Computed values

Within DFT (PBEsol), NbPt (space group Pmma) (+3.6% shear strain between [010] and [001]) (remark: without LO-TO splitting) is found to have a highest optical phonon frequency at Γ of 214 1/cm.

Within r2SCAN+rVV10, TiSn₂Se₆ (space group C2/m, no. 12) (remark: doubtful: the gap is so narrow that the bands may be crossed or inverted) is found to have a theoretical minimum direct band gap of 0.434 eV.

Within PET-OMat-S (machine-learned potential), TaV3Mo4 (space group Pmmm) (remark: without LO-TO splitting) is found to have a highest optical phonon frequency at Γ of 284 1/cm.

Within DFT-LDA, IrWO₅ (space group Amm2, no. 38) is found to have a lowest zone-center optical phonon frequency (negative if imaginary) of 80.27 1/cm.

ordered Mg₀.₅Hg₀.₂₅Zn₀.₂₅S (space group I4̄2m, no. 121) was studied in r2SCAN meta-GGA, where its mean atomic volume equals 23 Å3/atom.

Within DFT (PBEsol), SrFeCoP₂ (space group I4̄m2, no. 119) is found to have a lowest zone-center optical phonon frequency (negative if imaginary) of 123.6 1/cm.

Within HSE06 hybrid DFT, ordered SrAgP₀.₅As₀.₅ (space group P6̄m2, no. 187) (at 2 gigapascals) (remark: without LO-TO splitting) is found to have a highest optical phonon frequency at Γ of 233 1/cm.

K₂Li₂TiSe₄ (space group C222, no. 21) (strained +1.5% in shear between [100] and [001]) was studied in r2SCAN meta-GGA (remark: without LO-TO splitting), where its highest optical phonon frequency at Γ equals 449 1/cm.